Ga2O3 (amorphous), reaction Ga-O + H2O → Ga-OH + H-O of one molecule with one Ga-O bond, at one 1.89 Å bond picked for a low transition state, with the attacked Ga bonded to 5 O, and the leaving O to 3 Ga at angles of 103° and 118° to the bond by r2SCAN+rVV10 (remark: barely checked against measurements; a learned potential made the glass; probably about 0.2 eV too low, to judge by coupled cluster on molecules; the search is unsure in glasses with a metal) -> saddle-point energy (isolated molecule + pristine glass taken as zero) -0.65 eV
a-SiO2 (4.1 OH/nm²), reaction Mo(CO)6 → Mo(CO)5* + CO at a full inhibitor layer of methanesulfonic acid (bound by MeSO3H + OH* → CH3SO3* + H2O; 3.4 per nm²), 1.45 nm² cell by optB88-vdW//r2SCAN+rVV10 (remark: not checked against measurements; one patch of a glass that a learned potential made; the slab has a lower form) -> transition-state level, with the zero of energy at the separated reactants 1.21 eV, reaction barrier from the adsorbed state 2.00 eV, ETS(inhibited) − ETS(uninhibited), each at its best site 1.07 eV, adsorbed-product state energy with respect to the isolated reactants 1.03 eV, reaction energy including product desorption, relative to the separated reactants 1.22 eV
clean Mo(110), reaction MoO2Cl2 → MoO2Cl* + Cl* at a full inhibitor layer of (diethylamino)trimethylsilane (bound by SiMe3(NEt2) → C4H10N* + SiC3H9*; 1.3 per nm²), 1.54 nm² cell by rev-vdW-DF2//r2SCAN+rVV10 (remark: not checked against measurements; a lower path may exist; the inhibitors move aside, over an unknown barrier; the top may be a constrained point on the way into the layer) -> transition-state level, with the zero of energy at the separated reactants -0.34 eV
a-InGaZnO4 (6.9 OH/nm²), reaction MoO2Cl2 → MoO2Cl* + Cl* at a full inhibitor layer of aniline (bound by aniline + OH* → C6H6N* + H2O; 4.3 per nm²), 1.16 nm² cell by HSE06-D3(BJ)//r2SCAN+rVV10 (remark: not checked against measurements; an unconfirmed saddle; one patch of a glass that a learned potential made; the slab has a lower form) -> transition-state level, with the zero of energy at the separated reactants -0.06 eV, reaction barrier from the adsorbed state 0.67 eV
porous organosilicate glass (SiCOH) with a CH3:Si ratio of 2:3 (Si27C18O45H54 model), reaction Si-CH3 + HCl → Si-Cl + CH4 of one molecule with one Si-CH3 bond, lowest found in a search over such bonds by r2SCAN+rVV10 (remark: barely checked against measurements; the glass is a bond-switching model; probably about 0.2 eV too low, to judge by coupled cluster on molecules) -> saddle-point energy (isolated molecule + pristine glass taken as zero) 1.42 eV
a-HfO2 (6.7 OH/nm²), reaction O-H* + Hf(NEtMe)4 → O-Hf(NEtMe)3* + HNEtMe (Hf(NEtMe)4 = tetrakis(ethylmethylamido)hafnium) at a full inhibitor layer of bis(dimethylamino)dimethylsilane (bound by SiMe2(NMe2)2 + H* → SiC4H12N* + C2H7N; 1.7 per nm²), less one molecule per cell,, 1.19 nm² cell by HSE06-D3(BJ)//r2SCAN+rVV10 (remark: not checked against measurements; one patch of a glass that a learned potential made; other bonds change too) -> transition-state level, with the zero of energy at the separated reactants -1.62 eV, ETS(inhibited) − ETS(uninhibited), each at its best site 0.58 eV, adsorbed-product state energy with respect to the isolated reactants -1.64 eV, reaction energy including product desorption, relative to the separated reactants -2.68 eV
bare Ru(0001), reaction HfCp(NMe2)3 → C11H22HfN3* + H* (by C-H scission; HfCp(NMe2)3 = (cyclopentadienyl)tris(dimethylamido)hafnium) at a full inhibitor layer of butanal (bound by butanal → C4H7O* + ½ H2; 3.8 per nm²), 1.57 nm² cell by rev-vdW-DF2//r2SCAN+rVV10 (remark: not checked against measurements; an unconfirmed saddle) -> transition-state level, with the zero of energy at the separated reactants 0.59 eV, reaction barrier from the adsorbed state 1.18 eV, ETS(inhibited) − ETS(uninhibited), each at its best site 2.92 eV
bare W(110), reaction HfCp(NMe2)3 → Hf(C5H5)(NMe2)2* + NMe2* (HfCp(NMe2)3 = (cyclopentadienyl)tris(dimethylamido)hafnium) at a full inhibitor layer of methanethiol (bound by MeSH → CH3S* + ½ H2; 8.1 per nm²), less one molecule per cell,, 1.48 nm² cell by r2SCAN+rVV10 (remark: not checked against measurements; from a constrained structure, not a true saddle; the reference layer relaxed to a lower form) -> transition-state level, with the zero of energy at the separated reactants 4.39 eV, reaction barrier from the adsorbed state 5.12 eV, ETS(inhibited) − ETS(uninhibited), each at its best site 7.36 eV
amorphous Al2O3 with 7.2 OH per nm², reaction O-[C4H12NSi]* + HfCl4 → O-HfCl3* + [C4H12NSi]Cl at a full inhibitor layer of bis(dimethylamino)dimethylsilane (bound by SiMe2(NMe2)2 + H* → SiC4H12N* + C2H7N; 1.8 per nm²), 1.11 nm² cell by ωB97M-V//r2SCAN+rVV10 (remark: not checked against measurements; an unconfirmed saddle; one patch of a glass that a learned potential made; the slab has a lower form) -> transition-state level, with the zero of energy at the separated reactants 0.34 eV, reaction barrier from the adsorbed state 2.09 eV
bare TiN(100), reaction MoO2Cl2 → MoO2Cl* + Cl* at a full inhibitor layer of hexamethyldisilazane (bound by SiMe3(NHSiMe3) → Si2C6H18N* + ½ H2; 1.7 per nm²), less one molecule per cell,, 1.78 nm² cell by r2SCAN+rVV10 (remark: not checked against measurements; its electronic state is in doubt) -> transition-state level, with the zero of energy at the separated reactants -4.22 eV, reaction barrier from the adsorbed state 0.80 eV, ETS(inhibited) − ETS(uninhibited), each at its best site -0.27 eV, adsorbed-product state energy with respect to the isolated reactants -4.56 eV
amorphous Si3N4 with 4.3 NH2 and 4.3 NH per 100 Å² of surface, reaction [C11H19O2]* + MoCl5 → Cl* + [C11H19O2]MoCl4 at a full inhibitor layer of 2,2,6,6-tetramethyl-3,5-heptanedione (enol) (bound by Hthd + NH2* → C11H19O2* + NH3; 1.7 per nm²), 1.16 nm² cell by HSE06-D3(BJ)//r2SCAN+rVV10 (remark: not checked against measurements; a structure isn't fully relaxed; from a constrained structure, not a true saddle; its edge-sharing tetrahedra may be unusually reactive; one patch of a glass that a learned potential made; the slab has a lower form) -> transition-state level, with the zero of energy at the separated reactants 4.56 eV
amorphous WO3, OH coverage 4.1 nm⁻² (native WOx model), reaction [C2H3O2]* + HfCl4 → Cl* + [C2H3O2]HfCl3 at a full inhibitor layer of acetic acid (bound by AcOH + OH* → C2H3O2* + H2O; 3.4 per nm²), 1.46 nm² cell by ωB97M-V//r2SCAN+rVV10 (remark: not checked against measurements; an unconfirmed saddle; one patch of a glass that a learned potential made) -> transition-state level, with the zero of energy at the separated reactants 0.34 eV, reaction barrier from the adsorbed state 1.90 eV